Calculated properties

TPSS run on LiNaTe (P42/mmc, No. 131) finished: hole mass (harmonic mean over directions) = 0.600 m_e
HSE06 run on BaO6SrTaTl (F-43m, No. 216) (remark: doubtful) finished: hole mass (harmonic mean over directions) = 0.589 m_e
TM run on AuGaHf (F-43m, No. 216) finished: hole mass (harmonic mean over directions) = 0.709 m_e
rVV10 run on As2F2HfO6 (P-3m1, No. 164) (remark: doubtful) finished: hole mass (harmonic mean over directions) = 2.306 m_e
SCAN+rVV10 run on BCa3O3P (P63/mmc, No. 194) (remark: doubtful) finished: hole mass (harmonic mean over directions) = 1.542 m_e
TASK run on HfO3Sn (R3m, No. 160) finished: hole mass (harmonic mean over directions) = 1.027 m_e
r²SCAN run on Cd2Cl7K3 (I4/mmm, No. 139) (remark: doubtful) finished: hole mass (harmonic mean over directions) = 1.843 m_e
r²SCAN run on CaCs2I6Sr (Fm-3m, No. 225) (remark: doubtful) finished: hole mass (harmonic mean over directions) = 1.157 m_e
r²SCAN run on OSY (Cmce, No. 64) finished: hole mass (harmonic mean over directions) = 0.605 m_e
r²SCAN run on NO4Rb2Tl (Imm2, No. 44) (remark: doubtful) finished: hole mass (harmonic mean over directions) = 2.234 m_e
LDA run on Sc2Se3 (R-3m) finished: hole mass (harmonic mean over directions) = 0.619 m_e, shear modulus (Hill average) = 23.81 GPa, Young's modulus (Hill average) = 59.62 GPa, elastic constant C11 = 107.5 GPa, elastic constant C12 = 26.57 GPa
r²SCAN run on O6PbSnTi2 (I4mm, No. 107) finished: hole mass (harmonic mean over directions) = 0.673 m_e, highest zone-centre vibration of the computed cell = 845.8 cm⁻¹, energy of mixing from PbTiO3 and SnTiO3 in the P4mm structure = -3.310 meV/atom
SCAN run on HgKRbTe (F-43m, No. 216) finished: hole mass (harmonic mean over directions) = 0.644 m_e
mTASK run on Na2YBiTeSe3 (Pm) finished: hole mass (harmonic mean over directions) = 0.871 m_e
PBEsol run on HgN2 (C2/m, No. 12) finished: hole mass (harmonic mean over directions) = 0.444 m_e
LDA run on AgAlHg2S4 (I-42m, No. 121) finished: hole mass (harmonic mean over directions) = 1.437 m_e